zirconium niobium nitride (Zr<sub>2</sub>Nb<sub>3</sub>N<sub>5</sub>) (#166), at 20 GPa
functional: DFT (PBEsol)
remark: doubtful
unit-cell parameter c: 37.61 Å

K2LiOs2O6 (R-3)
functional: SevenNet-l3i5 (machine-learned potential)
V/N: 14 Å^3/atom

Hf6BiSb (P-6m2)
functional: DFT (PBE)
V/N: 22 Å^3/atom

zirconium molybdenum sulfide (ZrMo<sub>2</sub>S<sub>6</sub>), free-standing 2D crystal, in the ZrSn<sub>2</sub>S<sub>6</sub> lattice
functional: DFT (PBEsol)
density of states within about 0.2 eV of the Fermi energy: 0.532 states/eV per atom